We ran HSE on MnFePt2 [I-4m2] and found that its computed band gap is 0.0 eV.
When La2O [P6_3mc, no. 186] is calculated with HSE, the computed band gap is 0.0 eV.
When SrCaO2 [I41/amd] is calculated with GGA-PBEsol, the static permittivity is 24.
We ran GGA-PBEsol on CdBeSe2 [I-42d] and found that its volume is 22 Å³/atom.
When Ta2NbSi [Ama2, no. 40] (biaxial ε_∥ = +1%, (010) plane) is calculated with OFR2, the volume is 17 Å³/atom.
When Ti4AsPS4 [P2/m, no. 10] is calculated with r²SCAN+D3(BJ), the mean distance from P to its 6 nearest neighbours is 2.489 Å and the mean distance from As to its 6 nearest neighbours is 2.554 Å.
We ran OFR2 on Mo2Cr3Fe [R-3m, no. 166] (+3% strain along [11-20], no Poisson relaxation) and found that its density of states within about 0.2 eV of the Fermi level is 1.498 states/eV per atom, its energy relative to the unstrained cell is 13.88 meV/atom and its uniaxial stress, positive in tension is 11.71 GPa.
When ordered Ge0.75Si0.25O2 [P2/m, no. 10] is calculated with r²SCAN, the bulk modulus is 266 GPa.
We ran PET-MAD-S 1.6 (machine-learned potential) on La3CAs [Pm-3m, no. 221] and found that its energy of formation is -0.6 eV/atom.
When ScRhGa5 [P4/mmm, no. 123] is calculated with r²SCAN, the density of states within about 0.2 eV of the Fermi level is 0.269 states/eV per atom.
When MgTa2S6 [Imm2, no. 44] is calculated with MACE-MPA-0 (machine-learned potential), the volume is 22 Å³/atom.
We ran vdW-DF-C09 on InGaAlN3 [P3m1, no. 156] and found that its mean electron mass is 0.13 m_e.